Calculated properties

Crystal	Case	Theory	Remark	Reactive adsorption energy from the gas (negative if exothermic) [eV]
OH on a GaN(0001) slab with 75% as many Cl as top Ga atoms	coverage 0.95 per nm², reacted: its O on 2 Ga, Cl came loose from the slab, and in the surface 3 Ga-Cl bonds opened	HSE06-D3//r2SCAN+rVV10	not checked against measurements; the slab has an unscreened polarization field; other products may be lower	-1.51